crystal	space group	functional	heat of formation [eV per atom]
Mn3Al2Sn	Cmmm, no. 65	rVV10	-0.05